Computed values

| crystal | symmetry | system | theory | remark | result |
|---|---|---|---|---|---|
| beta-Si3N4 | - | Hf_Si defect, uncharged defects at 1E20/cm3, mean over crystal directions | PBEsol (partly with r2SCAN force constants) + T-matrix and Boltzmann transport | the same calculation in r2SCAN missed its lab check; this method makes the pure crystal's conductivity far too high | κL at 200 K 58.0 W/m·K; κL at 400 K 40.9 W/m·K; κL at 600 K 31.4 W/m·K |
| the gas-phase dissociative ionization e⁻ + IrBr4 → IrBr3⁺ + Br + 2 e⁻ | - | - | B2GP-PLYP-D3(BJ)//ωB97X-D3(BJ) | not checked against measurements; a ground state's spin is unsure | thermochemical threshold at 0 K 10.93 eV |
| silicon dangling bond with two Si neighbors and one O neighbor, near the interface between Si(001) and HfO2 | - | 0.6 Å inside the Si from interface 2, where its bottom (001) surface meets HfO2 | HSE06 | one site in one model; this method failed its lab check | +1/0 CTL with respect to the VBM of Si 0.32 eV; 0/-1 CTL with respect to the VBM of Si 1.00 eV |
| magnesium-doped Hf0.5Zr0.5O2 in the polar Pca2_1 phase, Mg on 3.12% of cation sites with compensating V_O on 1.56% of O sites | - | coherent with the (001) plane of the polar phase at 0% biaxial strain, in its own most stable orientation, one SQS supercell (Zr16Hf15MgO63) | r2SCAN+rVV10 | - | mean net Bader charge of Mg 1.77 e; mean net Bader charge of Hf 2.73 e; mean net Bader charge of Zr 2.69 e; mean net Bader charge of O -1.36 e |
| isolated system of one neutral oxygen atom and one neutral tin atom | - | lowest electronic state found, unrestricted calculation | scalar-relativistic r2SCAN | - | difference between the numbers of majority- and minority-spin electrons at 0.5 Å 2; difference between the numbers of majority- and minority-spin electrons at 0.6 Å 2; difference between the numbers of majority- and minority-spin electrons at 0.7 Å 2; difference between the numbers of majority- and minority-spin electrons at 0.8 Å 2; difference between the numbers of majority- and minority-spin electrons at 0.9 Å 2; difference between the numbers of majority- and minority-spin electrons at 1 Å 2 |
| hexagonal La2O3 | P-3m1 | Y_La defect, most favourable atomic arrangement for each defect charge | HSE06 | not checked against measurements | ε(0/+) − Ev 0.45 eV; pressure coefficient of ε(+1/0) − EV -27 meV/GPa; pressure coefficient of the (+1/0) transition level relative to the conduction band, as depth below the CBM 32 meV/GPa |
| amorphous SiO2 with a methylated surface, used as a model of SiOCH, having 2.8 Si-CH3 and 1.4 OH per square nanometer | - | Mo(C6H6)2 adsorbed, surface cell area 1.45 nm² | transition-state theory on r2SCAN+rVV10 | not checked against measurements; a structure isn't fully relaxed; one patch of a glass that a learned potential made; the slab may have a lower form | activation energy of non-dissociative desorption at 250 °C (Arrhenius) 0.63 eV; log10 A (s⁻¹), molecular desorption, 250 °C 16.6; decadic logarithm of the molecular desorption rate constant in s⁻¹ at 150 °C 9.1; decadic logarithm of the molecular desorption rate constant in s⁻¹ at 250 °C 10.6; decadic logarithm of the molecular desorption rate constant in s⁻¹ at 350 °C 11.5; decadic logarithm of the molecular desorption rate constant in s⁻¹ at 450 °C 12.2 |
| the gas-phase dissociative ionization e⁻ + V(SiH3)Cl3 → VCl3 + SiH3⁺ + 2 e⁻ | - | - | B2GP-PLYP-D3(BJ)//ωB97X-D3(BJ) | not checked against measurements; spin-contaminated | thermochemical threshold at 0 K 9.34 eV |
| Si(100)-(2×1), with one H on each dimer atom | - | etch step (*Si)SiBr3 + HBr(g) → *SiH + SiBr4(g) (HBr breaking the last Si-Si back bond; once the site has reacted with 2 HBr), 1.18 nm² cell | HSE06-D3(BJ)//r2SCAN+rVV10 | not checked against measurements; may include the relief of strain in an etched pit | overall reaction energy (isolated reactants to isolated products) -0.53 eV; adsorbed product complex energy with respect to the isolated reactants -1.17 eV; energy required to desorb the volatile reaction product 0.64 eV |
| heavily calcium-doped ZnO (P63mc, 2.78% of the zinc replaced, 1.2×10²¹ dopant atoms/cm³) | - | non-SOC calculation, ordered array of neutral impurities, host at its undoped r2SCAN lattice constants | TASK on r2SCAN geometries | not checked against measurements | valence-band shift ΔEv relative to the undoped crystal, aligned at the host cores -0.003 eV; band-unfolding weight of the VBM state 96 %; Ca character of the VBM 0.2 %; EC(doped) − EC(undoped) with the host cores aligned 0.089 eV; remaining spectral weight at the bottom of the conduction band 96 %; Ca contribution to the conduction band minimum 0.4 % |
| rutile TiO2 with 2 Ga for Ti and 1 O vacancy in 8 formula units | - | lowest arrangement found, (101) film clamped to the lattice of MoO2, space group P1 | r2SCAN+rVV10 | not checked against measurements; for one orientation of the dopants | O contribution to the valence band maximum 0.97; fractional contribution of titanium to the conduction band edge 0.87; fractional contribution of oxygen to the conduction band edge 0.07; fractional contribution of gallium to the conduction band edge 0.06 |
| bare Cu(100) substrate | - | ordered monolayer of the phosphonic acid C8H19O3P (R-PO(OH)2 → RPO3H* + ½ H2, R = octyl), 3.94 molecules/nm², 1 per cell | rev-vdW-DF2 | this kind of calculation missed its lab check | SAM thickness (uncoated surface's top atom to molecules' top atom, H atoms excluded) 10.0 Å |
| isolated system of one neutral beryllium atom and one neutral sodium atom | - | lowest electronic state found, unrestricted calculation | scalar-relativistic r2SCAN | - | ⟨S²⟩(R = 0.25 Å) 3.75; ⟨S²⟩(R = 0.3 Å) 3.75; ⟨S²⟩(R = 0.35 Å) 3.75; ⟨S²⟩(R = 0.4 Å) 0.75; ⟨S²⟩(R = 0.45 Å) 0.75; ⟨S²⟩(R = 0.5 Å) 0.75 |
| an N dangling bond (backed by three Al) near the interface of Al2O3 on Al0.25Ga0.75N(0001) | - | 1.3 Å into the Al0.25Ga0.75N from interface 2, the N face, (000-1), of Al0.25Ga0.75N against Al2O3 | TASK | one site in one model; the same calculation in HSE06 failed its lab check on Si and SiC | defect effective U parameter centered on charge state 0 0.85 eV |
| isolated Pt adatom on Pt(111) | - | unreacted adsorbed state | PBEsol | the same calculation in r2SCAN+rVV10 missed its lab check; the program warned about an electronic state | atomic binding energy to the surface, referenced to the atom in vacuum (positive if bound) 4.99 eV |
| H-doped 180° (100) domain wall (H on the O site) in the polar orthorhombic Pca2_1 phase of Hf0.5Zr0.5O2 | - | with the tetragonal pattern reversed and the polar layers in register, cations ordered in planes that alternate along c, charge +1, defect at (0.25, 0.75, 0.25) of the non-polar parent's cell, 3-fold O site, one defect per 51 Å² of wall | HSE06 on r2SCAN+rVV10 geometries | not checked against measurements; the two domains differ here, though by symmetry they shouldn't; uncorrected for its images' field, which can attract the wall | unsigned energy difference of the defect between the two domains 0.036 eV |